Simulation summary

PBEsol predicts that hexagonal Ru [P6_3/mmc, hexagonal] (remark: not checked against measurements) has an E_f(V_Ru + Ru_i) at infinite separation of 11.68 eV.
rev-vdW-DF2 with spin-orbit coupling gives a stack of α-In2Se3-type In2S3 (fourfold side down), α-In2Se3-type In2S3 (fourfold side down) and α-In2Se3-type In2S3 (fourfold side up) (bottom to top) in AbBcA BaAcB AcBbA stacking (stacking order: bottom → top, anions: uppercase) (remark: not checked against measurements; rough, as the gap is nearly or fully closed) a vacuum-aligned VBM (upper-side vacuum as zero, at 0.41 of the Γ-to-K path) of -5.557 eV, a fraction of the VBM state localized on layer 1 from the bottom of 0.00 %, a fraction of the VBM state localized on layer 2 from the bottom of 54 %, a fraction of the VBM state localized on layer 3 from the bottom of 46 %, an EC(Γ) − E_vac,top of -5.645 eV and a fraction of the CBM state localized on layer 1 from the bottom of 88 %.